According to DFT (PBEsol), MgZn6S6Se (R3m) (at 1.5 GPa) has an atomic volume of 19.7 Å³/atom.

At the DFT-LDA level, trigonal CuPd2Pt3 (P-3m1) (at a pressure of 9 GPa) shows an atomic volume of 13.5 Å³/atom.